Computed values

| Compound | Space group | Theory | Bulk modulus [GPa] |
|---|---|---|---|
| Pd₂NiTe₂ | P-4m2 | r2SCAN meta-GGA | 111 |